| formula | space group | case | theory | calculated band gap [eV] | experimental value |
|---|---|---|---|---|---|
| rocksalt MgSe | - | - | GW (G0W0@PBE) | 2.91 | MgSe (zinc blende, F-43m): band gap 4.05 eV (300 K) |
| ordered In₀.₂₅Ga₀.₂₅Al₀.₅N | #156 | (0001) plane strained biaxially by -1% | WC | 1.16 | - |